Computed values

amorphous form of InGaZnO4, Zn atom (bonded to 5 O; 3.89 Å from the defect) at an O vacancy holding one H (charge -1; as H on metal; the missing O was bonded to 1 In, 1 Ga and 1 Zn; nearest metals Zn at 2.0 Å, In at 2.1 Å, Ga at 2.2 Å, Ga at 2.6 Å and Ga at 2.9 Å) by r²SCAN (remark: not checked against measurements; a learned potential made the glass; it may ionize in a larger cell; metals trap two of the electrons, and in HSE06 such forms are almost never as stable as charge +1; without the cell's charged background, about 0.2 eV higher per unit of positive charge; with the core hole its sign may differ) → initial-state contribution to the Zn 1s binding energy shift from the average over Zn atoms in the defect-free film -0.39 eV, Zn 1s binding energy shift without final-state effects, relative to the same atom in the absence of the defect -0.11 eV
amorphous indium zinc oxide with an atomic In:Zn ratio of 1:3, Zn atom (bonded to 5 O; 3.75 Å from the defect) at an O vacancy (charge +2; the missing O was bonded to 3 In and 1 Zn; nearest metals Zn at 1.7 Å, In at 2.6 Å, In at 2.7 Å, In at 2.8 Å and Zn at 3.2 Å) by r²SCAN (remark: not checked against measurements; a learned potential made the glass; includes a lasting rearrangement of the glass; without the cell's charged background, about 0.2 eV higher per unit of positive charge; with the core hole its sign may differ) → initial-state contribution to the Zn 1s binding energy shift from the average over Zn atoms in the defect-free film -0.14 eV, Zn 1s binding energy shift without final-state effects, relative to the same atom in the absence of the defect 0.08 eV